DFT results

Sc2Ge1.3Si0.7O7 in C2/m, no. 12, random mixed crystal; DFT-r2SCAN; ⟨d_NN(Ge–O)⟩: 1.74 angstrom; ⟨d_NN(Si–O)⟩: 1.63 angstrom
LaAuBi2 in P4/nmm, (101) surface, ending in Bi over AuBi; r²SCAN+rVV10; direction-averaged surface stress (tensile positive): 0.3 N/m
barium metatitanate(11-20) surface in P63/mmc, no. 194, terminated by half a plane of O over O, from the bulk band edges; DFT-HSE06; ionization energy: 6.78 eV
Ba2MnPd3Sb4(001) surface in P-4m2, no. 115, terminated by Pd over 2 Sb; r²SCAN+rVV10; electron work function: 4.61 eV
ScAlTeO6 in P-31c, no. 163, Mg(Sc) center, in the growth that favours it most; r²SCAN with HSE06 band edges (remark: further charges may be stable); charge-state 0 formation energy (E_F at the VB maximum): 1.73 eV; charge-state -1 formation energy (E_F at the VB maximum): 3.02 eV
rhombohedral antimony(III) iodide, Se(I) center, in equilibrium with the phases into which the crystal would decompose; r²SCAN+rVV10 with HSE06 band edges (remark: further charges may be stable); midgap formation energy: 0.24 eV
antimony chloride oxide(100) surface in P21/c, no. 14, terminated by Cl over Sb and Cl, from the bulk band edges; DFT-HSE06; ionization energy: 7.54 eV
AuV2S4 in Imm2, (031) surface, ending in S over Au, S and V, from the bulk band edges; DFT-HSE06; ionization energy: 5.97 eV
BaAgSF in P4/nmm, no. 129, F(S) center; DFT-HSE06 (remark: further charges may be stable); ε(+1/-1) − E_v: 1.54 eV; E_c − ε(+1/-1): 0.99 eV
ordered Mg0.25Cd0.75Se in P-43m, no. 215, Vac(Mg) center, in the growth that favours it most; r²SCAN+rVV10 with HSE06 band edges; midgap formation energy: 1.79 eV
BaNb2V2O11(01-12) surface in R-3m, no. 166, terminated by half a plane of O over O, from the bulk band edges; DFT-r2SCAN; EA: 6.47 eV
orthorhombic distrontium silicide in Pnma, no. 62, C(Si) center, in the growth that favours it most; r²SCAN with HSE06 band edges; midgap formation energy: 1.86 eV